Simulation summary

When Ce2UNpN4 (P2/m) is calculated with r2SCAN, the abs(m_spin) on Ce (SOC) is 0.55 μ_B, the abs(m_spin) on U (SOC) is 1.07 μ_B and the abs(m_spin) on Np (SOC) is 2.65 μ_B. When MnPd4Au2 (P1) is calculated with r2SCAN, the abs(m_spin) on Mn (SOC) is 4.23 μ_B. When K3PaV2S6 (C2/m) is calculated with r2SCAN, the abs(m_spin) on V (SOC) is 2.30 μ_B. When Bi2VSe4 (C2/m) is calculated with r²SCAN+rVV10, the abs(m_spin) on V (SOC) is 2.45 μ_B and the total ms (with SOC) is 2.92 μB per formula unit. When LaNiRhSbAs (P4/nmm) is calculated with r2SCAN, the abs(m_spin) on Rh (SOC) is 0.28 μ_B and the total ms (with SOC) is 0.28 μB per formula unit. We ran r2SCAN on GdBiCu2O2S2 (P4mm) and found that its abs(m_spin) on Gd (SOC) is 6.83 μ_B. We ran r2SCAN on Hf3Zr3CrBi2 (P-62m) and found that its abs(m_spin) on Cr (SOC) is 2.53 μ_B and its total ms (with SOC) is 2.64 μB per formula unit. We ran r2SCAN on Ag2Cr2SnS6 (C2/m) and found that its abs(m_spin) on Cr (SOC) is 2.72 μ_B. When TlCrHfSe4 (P2/m) is calculated with r²SCAN+rVV10, the abs(m_spin) on Cr (SOC) is 2.92 μ_B. We ran r2SCAN on Hf2V2Rh (I4/mmm) and found that its abs(m_spin) on V (SOC) is 1.36 μ_B. We ran r²SCAN+U on RbTl2UI6 (R3) and found that its abs(m_spin) on U (SOC) is 2.76 μ_B and its total ms (with SOC) is 2.90 μB per formula unit. We ran r2SCAN on Mg2ScNpN4 (P2/m) and found that its abs(m_spin) on Np (SOC) is 1.70 μ_B and its total ms (with SOC) is 1.91 μB per formula unit. When La5CoRe3O16 (P-1) is calculated with r²SCAN+U, the abs(m_spin) on Co (SOC) is 2.58 μ_B and the total ms (with SOC) is 1.05 μB per formula unit. We ran r2SCAN on TaVSb4 (Cm) and found that its abs(m_spin) on V (SOC) is 0.51 μ_B. We ran r²SCAN+U on Ba3CaNp2O9 (C2) and found that its abs(m_spin) on Np (SOC) is 1.63 μ_B. We ran r²SCAN+U on MgMnTeO6 (P-31c) and found that its abs(m_spin) on Mn (SOC) is 2.59 μ_B. We ran r2SCAN on FePt4 (R-3m) and found that its abs(m_spin) on Fe (SOC) is 3.26 μ_B and its total ms (with SOC) is 3.89 μB per formula unit. We ran r²SCAN+U on Cs3Li2NpBr9 (P-3m1) and found that its abs(m_spin) on Np (SOC) is 2.83 μ_B. We ran r2SCAN on Fe4Pd15Bi (P4/mmm) and found that its abs(m_spin) on Fe (SOC) is 3.59 μ_B and its total ms (with SOC) is 18.06 μB per formula unit. When PuPtGeH (P-6m2) is calculated with r2SCAN, the abs(m_spin) on Pu (SOC) is 4.32 μ_B. We ran r2SCAN on FeRuIrGe (F-43m) and found that its abs(m_spin) on Fe (SOC) is 3.33 μ_B, its abs(m_spin) on Ru (SOC) is 0.77 μ_B, its abs(m_spin) on Ir (SOC) is 0.46 μ_B and its total ms (with SOC) is 4.59 μB per formula unit. When CsCrSnSe4 (Pm) is calculated with r²SCAN+rVV10, the abs(m_spin) on Cr (SOC) is 2.91 μ_B. We ran r2SCAN on Ta2Mn3Ge (P63/mmc) and found that its abs(m_spin) on Ta (SOC) is 0.18 μ_B and its abs(m_spin) on Mn (SOC) is 2.18 μ_B. When MnHf2S4 (C2/m) is calculated with r2SCAN, the abs(m_spin) on Mn (SOC) is 4.02 μ_B.